Computed values

According to rev-vdW-DF2, TaN in P6̄2m (remark: not checked against measurements) has a ΔfG at T = 200 °C, harmonic, referenced to Ta(s) + N₂(g) at p(N₂) = 1 bar of -1.065 eV/atom, a ΔfG at T = 300 °C, harmonic, referenced to Ta(s) + N₂(g) at p(N₂) = 1 bar of -1.014 eV/atom and a ΔfG at T = 400 °C, harmonic, referenced to Ta(s) + N₂(g) at p(N₂) = 1 bar of -0.963 eV/atom. At the RPBE//rev-vdW-DF2 level, Rh₄Al₁₃ in C2/m (remark: not checked against measurements) shows a Gibbs formation energy at 200 °C, harmonic phonons of -0.590 eV/atom, a Gibbs formation energy at 300 °C, harmonic phonons of -0.588 eV/atom and a Gibbs formation energy at 400 °C, harmonic phonons of -0.587 eV/atom. According to optB88-vdW//rev-vdW-DF2, C49 HfSi2 in Cmcm (remark: not checked against measurements) has a Gibbs formation energy at 200 °C, harmonic phonons of -0.465 eV/atom, a Gibbs formation energy at 300 °C, harmonic phonons of -0.463 eV/atom and a Gibbs formation energy at 400 °C, harmonic phonons of -0.462 eV/atom. According to r2SCAN+rVV10//rev-vdW-DF2, tetragonal MoSi₂ (remark: not checked against measurements) has a Gibbs formation energy at 200 °C, harmonic phonons of -0.485 eV/atom, a Gibbs formation energy at 300 °C, harmonic phonons of -0.482 eV/atom and a Gibbs formation energy at 400 °C, harmonic phonons of -0.480 eV/atom. At the rev-vdW-DF2 level, MoH in P63/mmc (remark: not checked against measurements) shows a ΔfG at T = 200 °C, harmonic, referenced to Mo(s) + H₂(g) at p(H₂) = 1 bar of 0.143 eV/atom, a ΔfG at T = 300 °C, harmonic, referenced to Mo(s) + H₂(g) at p(H₂) = 1 bar of 0.176 eV/atom and a ΔfG at T = 400 °C, harmonic, referenced to Mo(s) + H₂(g) at p(H₂) = 1 bar of 0.208 eV/atom. According to rev-vdW-DF2, Sc2Al in P63/mmc (remark: not checked against measurements) has a Gibbs formation energy at 200 °C, harmonic phonons of -0.362 eV/atom, a Gibbs formation energy at 300 °C, harmonic phonons of -0.360 eV/atom and a Gibbs formation energy at 400 °C, harmonic phonons of -0.359 eV/atom. According to RPBE//rev-vdW-DF2, Pt₂Si₃ in P6₃/mmc (remark: not checked against measurements; has imaginary modes) has a Gibbs formation energy at 200 °C, harmonic phonons of -0.518 eV/atom, a Gibbs formation energy at 300 °C, harmonic phonons of -0.522 eV/atom and a Gibbs formation energy at 400 °C, harmonic phonons of -0.526 eV/atom. According to rev-vdW-DF2, TiAl₂ in I4₁/amd (remark: not checked against measurements) has a Gibbs formation energy at 200 °C, harmonic phonons of -0.405 eV/atom, a Gibbs formation energy at 300 °C, harmonic phonons of -0.399 eV/atom and a Gibbs formation energy at 400 °C, harmonic phonons of -0.392 eV/atom. According to RPBE//rev-vdW-DF2, CdCl2-type CoCl₂ (remark: not checked against measurements; open d shells are described poorly without a U) has a ΔfG at T = 200 °C, harmonic, referenced to Co(s) + Cl₂(g) at p(Cl₂) = 1 bar of -0.297 eV/atom, a ΔfG at T = 300 °C, harmonic, referenced to Co(s) + Cl₂(g) at p(Cl₂) = 1 bar of -0.248 eV/atom and a ΔfG at T = 400 °C, harmonic, referenced to Co(s) + Cl₂(g) at p(Cl₂) = 1 bar of -0.199 eV/atom. According to rev-vdW-DF2, C54 TiSi₂ in Fddd (remark: not checked against measurements) has a Gibbs formation energy at 200 °C, harmonic phonons of -0.529 eV/atom, a Gibbs formation energy at 300 °C, harmonic phonons of -0.527 eV/atom and a Gibbs formation energy at 400 °C, harmonic phonons of -0.526 eV/atom. According to r2SCAN+rVV10//rev-vdW-DF2, Cu3P in P63cm (remark: not checked against measurements) has a formation free energy at 200 °C with harmonic phonons, referenced to solid Cu and black phosphorus of -0.090 eV/atom, a formation free energy at 300 °C with harmonic phonons, referenced to solid Cu and black phosphorus of -0.098 eV/atom and a formation free energy at 400 °C with harmonic phonons, referenced to solid Cu and black phosphorus of -0.106 eV/atom. At the rev-vdW-DF2 level, BiI3-type VBr₃ (remark: not checked against measurements; open d shells are described poorly without a U) shows a ΔfG at T = 200 °C, harmonic, referenced to V(s) + Br₂(g) at p(Br₂) = 1 bar of -0.826 eV/atom, a ΔfG at T = 300 °C, harmonic, referenced to V(s) + Br₂(g) at p(Br₂) = 1 bar of -0.767 eV/atom and a ΔfG at T = 400 °C, harmonic, referenced to V(s) + Br₂(g) at p(Br₂) = 1 bar of -0.709 eV/atom. According to RPBE//rev-vdW-DF2, WC-type RuC (remark: not checked against measurements; has imaginary modes) has a Gibbs formation energy at 200 °C, harmonic phonons of 0.581 eV/atom, a Gibbs formation energy at 300 °C, harmonic phonons of 0.574 eV/atom and a Gibbs formation energy at 400 °C, harmonic phonons of 0.567 eV/atom. At the RPBE//rev-vdW-DF2 level, Hf₂Al₃ in Fdd2 (remark: not checked against measurements) shows a Gibbs formation energy at 200 °C, harmonic phonons of -0.394 eV/atom, a Gibbs formation energy at 300 °C, harmonic phonons of -0.389 eV/atom and a Gibbs formation energy at 400 °C, harmonic phonons of -0.384 eV/atom. At the optB88-vdW//rev-vdW-DF2 level, ZnP₄ in P4₁2₁2 (remark: not checked against measurements) shows a formation free energy at 200 °C with harmonic phonons, referenced to solid Zn and black phosphorus of -0.125 eV/atom, a formation free energy at 300 °C with harmonic phonons, referenced to solid Zn and black phosphorus of -0.125 eV/atom and a formation free energy at 400 °C with harmonic phonons, referenced to solid Zn and black phosphorus of -0.126 eV/atom. According to r2SCAN+rVV10//rev-vdW-DF2, PdBr₂ in C2/c (remark: not checked against measurements; counts from a falsely ferromagnetic state of an element; has imaginary modes) has a ΔfG at T = 200 °C, harmonic, referenced to Pd(s) + Br₂(g) at p(Br₂) = 1 bar of -0.325 eV/atom, a ΔfG at T = 300 °C, harmonic, referenced to Pd(s) + Br₂(g) at p(Br₂) = 1 bar of -0.274 eV/atom and a ΔfG at T = 400 °C, harmonic, referenced to Pd(s) + Br₂(g) at p(Br₂) = 1 bar of -0.224 eV/atom. At the RPBE//rev-vdW-DF2 level, MoAl₁₂ in Im3̄ (remark: not checked against measurements) shows a Gibbs formation energy at 200 °C, harmonic phonons of -0.102 eV/atom, a Gibbs formation energy at 300 °C, harmonic phonons of -0.100 eV/atom and a Gibbs formation energy at 400 °C, harmonic phonons of -0.098 eV/atom. At the RPBE//rev-vdW-DF2 level, Magnéli phase Ti₄O₇ (remark: not checked against measurements; open d shells are described poorly without a U) shows a ΔfG at T = 200 °C, harmonic, referenced to Ti(s) + O₂(g) at p(O₂) = 1 bar of -2.484 eV/atom, a ΔfG at T = 300 °C, harmonic, referenced to Ti(s) + O₂(g) at p(O₂) = 1 bar of -2.425 eV/atom and a ΔfG at T = 400 °C, harmonic, referenced to Ti(s) + O₂(g) at p(O₂) = 1 bar of -2.367 eV/atom. At the rev-vdW-DF2 level, VZn₃ in Pm3̄m (remark: not checked against measurements) shows a Gibbs formation energy at 200 °C, harmonic phonons of -0.010 eV/atom, a Gibbs formation energy at 300 °C, harmonic phonons of -0.001 eV/atom and a Gibbs formation energy at 400 °C, harmonic phonons of 0.008 eV/atom. According to rev-vdW-DF2, tetragonal WSi₂ in I4/mmm (remark: not checked against measurements) has a Gibbs formation energy at 200 °C, harmonic phonons of -0.287 eV/atom, a Gibbs formation energy at 300 °C, harmonic phonons of -0.285 eV/atom and a Gibbs formation energy at 400 °C, harmonic phonons of -0.283 eV/atom. According to rev-vdW-DF2, γ′-Ni3Al in Pm-3m (remark: not checked against measurements) has a Gibbs formation energy at 200 °C, harmonic phonons of -0.431 eV/atom, a Gibbs formation energy at 300 °C, harmonic phonons of -0.430 eV/atom and a Gibbs formation energy at 400 °C, harmonic phonons of -0.428 eV/atom. According to optB88-vdW//rev-vdW-DF2, CdCl2-type NiCl₂ in R3̄m (remark: not checked against measurements; open d shells are described poorly without a U) has a ΔfG at T = 200 °C, harmonic, referenced to Ni(s) + Cl₂(g) at p(Cl₂) = 1 bar of -0.591 eV/atom, a ΔfG at T = 300 °C, harmonic, referenced to Ni(s) + Cl₂(g) at p(Cl₂) = 1 bar of -0.539 eV/atom and a ΔfG at T = 400 °C, harmonic, referenced to Ni(s) + Cl₂(g) at p(Cl₂) = 1 bar of -0.487 eV/atom. According to optB88-vdW//rev-vdW-DF2, Ir₄Si₅ in P2₁/m (remark: not checked against measurements) has a Gibbs formation energy at 200 °C, harmonic phonons of -0.580 eV/atom, a Gibbs formation energy at 300 °C, harmonic phonons of -0.580 eV/atom and a Gibbs formation energy at 400 °C, harmonic phonons of -0.580 eV/atom. According to optB88-vdW//rev-vdW-DF2, IrI₃ in Fddd (remark: not checked against measurements) has a ΔfG at T = 200 °C, harmonic, referenced to Ir(s) + I2(g) at p(I2) = 1 bar of -0.163 eV/atom, a ΔfG at T = 300 °C, harmonic, referenced to Ir(s) + I2(g) at p(I2) = 1 bar of -0.101 eV/atom and a ΔfG at T = 400 °C, harmonic, referenced to Ir(s) + I2(g) at p(I2) = 1 bar of -0.040 eV/atom. According to RPBE//rev-vdW-DF2, β-ZrSi (remark: not checked against measurements) has a Gibbs formation energy at 200 °C, harmonic phonons of -0.892 eV/atom, a Gibbs formation energy at 300 °C, harmonic phonons of -0.886 eV/atom and a Gibbs formation energy at 400 °C, harmonic phonons of -0.881 eV/atom. According to rev-vdW-DF2, TiF₂ in Fm3̄m (remark: not checked against measurements; open d shells are described poorly without a U) has a ΔfG at T = 200 °C, harmonic, referenced to Ti(s) + F₂(g) at p(F₂) = 1 bar of -2.558 eV/atom, a ΔfG at T = 300 °C, harmonic, referenced to Ti(s) + F₂(g) at p(F₂) = 1 bar of -2.502 eV/atom and a ΔfG at T = 400 °C, harmonic, referenced to Ti(s) + F₂(g) at p(F₂) = 1 bar of -2.446 eV/atom. According to optB88-vdW//rev-vdW-DF2, PtF₅ in P2₁/c (remark: not checked against measurements; open d shells are described poorly without a U) has a ΔfG at T = 200 °C, harmonic, referenced to Pt(s) + F₂(g) at p(F₂) = 1 bar of -0.952 eV/atom, a ΔfG at T = 300 °C, harmonic, referenced to Pt(s) + F₂(g) at p(F₂) = 1 bar of -0.888 eV/atom and a ΔfG at T = 400 °C, harmonic, referenced to Pt(s) + F₂(g) at p(F₂) = 1 bar of -0.824 eV/atom. At the r2SCAN+rVV10//rev-vdW-DF2 level, IrF₄ in Fdd2 (remark: not checked against measurements; open d shells are described poorly without a U) shows a ΔfG at T = 200 °C, harmonic, referenced to Ir(s) + F₂(g) at p(F₂) = 1 bar of -1.266 eV/atom, a ΔfG at T = 300 °C, harmonic, referenced to Ir(s) + F₂(g) at p(F₂) = 1 bar of -1.203 eV/atom and a ΔfG at T = 400 °C, harmonic, referenced to Ir(s) + F₂(g) at p(F₂) = 1 bar of -1.140 eV/atom. At the RPBE//rev-vdW-DF2 level, B2 RhZn (remark: not checked against measurements) shows a Gibbs formation energy at 200 °C, harmonic phonons of -0.345 eV/atom, a Gibbs formation energy at 300 °C, harmonic phonons of -0.342 eV/atom and a Gibbs formation energy at 400 °C, harmonic phonons of -0.338 eV/atom. According to optB88-vdW//rev-vdW-DF2, TaH₂ in Fm3̄m (remark: not checked against measurements) has a ΔfG at T = 200 °C, harmonic, referenced to Ta(s) + H₂(g) at p(H₂) = 1 bar of 0.149 eV/atom, a ΔfG at T = 300 °C, harmonic, referenced to Ta(s) + H₂(g) at p(H₂) = 1 bar of 0.196 eV/atom and a ΔfG at T = 400 °C, harmonic, referenced to Ta(s) + H₂(g) at p(H₂) = 1 bar of 0.244 eV/atom. According to optB88-vdW//rev-vdW-DF2, anti-ReO3 Cu₃N (remark: not checked against measurements) has a ΔfG at T = 200 °C, harmonic, referenced to Cu(s) + N₂(g) at p(N₂) = 1 bar of 0.319 eV/atom, a ΔfG at T = 300 °C, harmonic, referenced to Cu(s) + N₂(g) at p(N₂) = 1 bar of 0.336 eV/atom and a ΔfG at T = 400 °C, harmonic, referenced to Cu(s) + N₂(g) at p(N₂) = 1 bar of 0.354 eV/atom. At the optB88-vdW//rev-vdW-DF2 level, Rh7B3 in P63mc (remark: not checked against measurements) shows a Gibbs formation energy at 200 °C, harmonic phonons of -0.244 eV/atom, a Gibbs formation energy at 300 °C, harmonic phonons of -0.249 eV/atom and a Gibbs formation energy at 400 °C, harmonic phonons of -0.254 eV/atom.